Simulation summary

crystal & symmetry & functional & ε$_2$^inter(0.5 eV) & ε$_2$^inter(0.75 eV) & ε$_2$^inter(1 eV) & ε$_2$^inter(1.25 eV) & ε$_2$^inter(1.5 eV) & ε$_2$^inter(2 eV) \\
\hline
La2PtCu3Al4 & P-4m2 & r²SCAN & 85 & 46 & 29 & 23 & 19 & 13 \\